- α-cristobalite SiO2(101) with 4.9 single silanols per nm², band of the O-H stretch of hydrogen-bonded OH bonded to Si (one mode per cell) at the reacting site after the step O-HfCl(OH)2* + H2O → O-Hf(OH)3* + HCl (earlier: HfCl4 binds at O-H and loses Cl as HCl, then H2O replaces the grafted group's Cl with OH, releasing HCl (twice)), 1.6 nm² cell: r2SCAN+rVV10 (remark: such values missed their lab check in r2SCAN+rVV10; the product may have lower forms; rough for a hydrogen-bonded group) anharmonic wavenumber (Morse estimate) 3067 cm-1
- TiN(111), with a full layer of O in the places of the next N, and H on one O in three, band of the O-H stretch of hydrogen-bonded OH bonded to three Ti (the lower in wavenumber of 2 such; one mode per cell) at the reacting site after the step O-H* + MoO2Cl2 → O-MoO2Cl* + HCl, 0.9 nm² cell: r2SCAN+rVV10 (remark: such values missed their lab check in r2SCAN+rVV10; an idealized termination; the product may have lower forms; rough for a hydrogen-bonded group) anharmonic wavenumber (Morse estimate) 3186 cm-1
- β-Si3N4(10-10) with 4.5 NH2 and 4.5 NH per nm², band of the symmetric N-H stretch of hydrogen-bonded NH2 bonded to Si (one mode per cell) at the reacting site after the step N-H* + HfCl4 → N-HfCl3* + HCl, 1.3 nm² cell: r2SCAN+rVV10 (remark: such values missed their lab check in r2SCAN+rVV10; the product may have lower forms; rough for a hydrogen-bonded group) anharmonic wavenumber (Morse estimate) 3289 cm-1
- (NH₂ + H)/AlN(10-10) at full coverage (one NH₂ atop each surface Al, one H atop each surface N), band of the symmetric N-H stretch of hydrogen-bonded NH2 bonded to Al (2 modes per cell) at the reacting site after the step N-H* + N-Hf(NH2)3* → (N)2Hf(NH2)2* + NH3 (earlier: HfCl4 binds at N-H and loses Cl as HCl, then NH3 replaces the grafted group's Cl with NH2, releasing HCl (three times)), simulation cell of 0.9 nm²: r2SCAN+rVV10 (remark: the product may have lower forms; rough for a hydrogen-bonded group) anharmonic wavenumber (Morse estimate) 3270 cm-1
- OH-terminated monoclinic HfO₂(001) (7.6 bridging OH nm⁻²), band of the O-H stretch of weakly hydrogen-bonded OH bonded to two Hf (one mode per cell) at the reacting site after the step O-H* + MoO2Cl2 → O-MoO2Cl* + HCl, simulation cell of 1.1 nm²: r2SCAN+rVV10 (remark: such values missed their lab check in r2SCAN+rVV10; the product may have lower forms; rough for a hydrogen-bonded group) anharmonic wavenumber (Morse estimate) 3535 cm-1
- GaN(10-10), with one NH2 on each top Ga and one H on each top N, band of the antisymmetric N-H stretch of hydrogen-bonded NH2 bonded to Ga (one mode per cell) at the reacting site after the step N-H* + SiMe3(NMe2) → N-SiMe3* + HNMe2, 1.0 nm² cell: r2SCAN+rVV10 (remark: the product may have lower forms; rough for a hydrogen-bonded group) anharmonic wavenumber (Morse estimate) 3392 cm-1
- amorphous InGaZnO4 with 6.9 OH per nm², band of the O-H stretch of hydrogen-bonded OH bonded to two Zn (the higher in wavenumber of 2 such; one mode per cell) at the reacting site after the step O-MoO2Cl* + H2O → O-MoO2(OH)* + HCl (earlier: MoO2Cl2 binds at O-H and loses Cl as HCl), 1.2 nm² cell: r2SCAN+rVV10 (remark: such values missed their lab check in r2SCAN+rVV10; one small patch, and a learned potential made the glass; the product may have lower forms; rough for a hydrogen-bonded group) anharmonic wavenumber (Morse estimate) 3534 cm-1
- hydroxylated hexagonal La2O3(0001), with 10.0 OH per nm², band of the O-H stretch of weakly hydrogen-bonded OH bonded to three La (one mode per cell) at the reacting site after the step O-H* + SiMe3(NMe2) → O-SiMe3* + HNMe2, 1.2 nm² cell: r2SCAN+rVV10 (remark: such values missed their lab check in r2SCAN+rVV10; one of several forms of this termination; the product may have lower forms; rough for a hydrogen-bonded group) anharmonic wavenumber (Morse estimate) 3597 cm-1